Simulation summary

compound, space group, method, shear modulus [GPa], Young's modulus [GPa]
CsSc6Te8, P-3, r2SCAN meta-GGA, 24, 61